Calculated properties

r2SCAN+rVV10 run on (H3O)2Sr(SO4)2 (P-3, #147) finished: calculated VBM–CBM gap = 6.7 eV
HSE06 hybrid DFT run on RbBS3 (P21/c, #14) finished: calculated VBM–CBM gap = 3.5 eV
HSE06 hybrid DFT run on RbIn2Sn2As5 (P-4m2, #115) finished: calculated VBM–CBM gap = 0.0 eV
r2SCAN meta-GGA run on WReO5(OH) (Pm) finished: calculated VBM–CBM gap = 0.0 eV
DD-r2SCANH with spin-orbit coupling run on ThIF3 (P-6m2, #187) finished: calculated VBM–CBM gap = 4.2 eV
r2SCAN meta-GGA run on LiVH2 (C2/m) finished: calculated VBM–CBM gap = 0.0 eV
r2SCAN+U run on Sr4Mn3O9 (I4mm, #107) finished: calculated VBM–CBM gap = 0.7 eV
HSE06 hybrid DFT run on Pb(PF6)2 (P-4m2) finished: calculated VBM–CBM gap = 8.1 eV
HSE06 hybrid DFT run on InSeF (R3m, #160) finished: calculated VBM–CBM gap = 1.0 eV
HSE06 hybrid DFT run on Cu2TiO3 (P21/m, #11) finished: calculated VBM–CBM gap = 2.3 eV
HSE06 hybrid DFT run on Tl2Mg3Te4 (P42/nnm) finished: calculated VBM–CBM gap = 1.8 eV
r2SCAN+rVV10 run on Rb4LiCl5 (I4/m, #87) finished: calculated VBM–CBM gap = 5.3 eV
r2SCAN meta-GGA run on Y4PdGa12 (Im-3m) finished: calculated VBM–CBM gap = 0.0 eV
HSE06 hybrid DFT run on Be7O6F2 (Cm, #8) finished: calculated VBM–CBM gap = 8.8 eV
r2SCAN meta-GGA run on Cs2CaI2Cl2 (I4/mmm) finished: calculated VBM–CBM gap = 5.0 eV
HSE06 hybrid DFT run on Rb2PdI3Cl (Amm2, #38) finished: calculated VBM–CBM gap = 1.8 eV
HSE06 hybrid DFT run on Mg(N3)2 (Ama2) finished: calculated VBM–CBM gap = 5.7 eV
an optimally tuned hybrid run on akimotoite (magnesium metasilicate) finished: calculated VBM–CBM gap = 9.9 eV [measured: MgSiO3 (enstatite, Pbca): band gap = 8.8 eV (300 K, normal-incidence specular reflectance)]
HSE06 hybrid DFT run on Tl3(CO3)F (P63/m, #176) finished: calculated VBM–CBM gap = 3.6 eV
G0W0 with spin-orbit coupling run on RhSbS (P213, #198) finished: calculated VBM–CBM gap = 1.5 eV
HSE06 hybrid DFT run on CeBi2O4Se (P4/mmm, #123) finished: calculated VBM–CBM gap = 1.1 eV
GGA-PBE run on Cs3GeTe3 (C2/m) finished: calculated VBM–CBM gap = 1.1 eV
HSE06 hybrid DFT run on gold(III) oxide (Fdd2, #43) finished: calculated VBM–CBM gap = 2.6 eV
r2SCAN meta-GGA run on GdAgAl (P-62m) finished: calculated VBM–CBM gap = 0.0 eV
r2SCANh run on Ca2NI (P63/mmc, #194) finished: calculated VBM–CBM gap = 3.4 eV
r2SCAN meta-GGA run on SiTeS (I212121, #24) finished: calculated VBM–CBM gap = 1.5 eV
HSE06 hybrid DFT run on Ra2MgPoO6 (Fm-3m) finished: calculated VBM–CBM gap = 1.8 eV
r2SCAN+rVV10 run on Ag2NiF4 (I4/mmm, #139) finished: calculated VBM–CBM gap = 1.2 eV
r2SCAN meta-GGA run on Zr2Cu2Be15 (R-3m) finished: calculated VBM–CBM gap = 0.0 eV
HSE06 hybrid DFT run on LiCdRe3N6 (R3, #146) finished: calculated VBM–CBM gap = 1.0 eV
HSE06 hybrid DFT run on BaSrAuCl2F3 (Cmme, #67) finished: calculated VBM–CBM gap = 3.4 eV
HSE06 hybrid DFT run on monocalcium aluminate (Fd-3m, #227) finished: calculated VBM–CBM gap = 6.0 eV